Simulation summary

compound; space group; system; method; remark; E_ads per Cl atom (vs. ½ Cl2, negative = exothermic, ZPE excluded) [eV]
RuAl; Pm-3m; free-standing 1.05 nm thick (110) film, 5 atomic layers, with 7.9 Cl atoms/nm² adsorbed in an ordered layer on the top face; r2SCAN meta-GGA; "not checked against measurements; magnetic here, unlike the bulk, perhaps spuriously; the adsorbed atoms are so close that they probably repel and overlap"; -2.05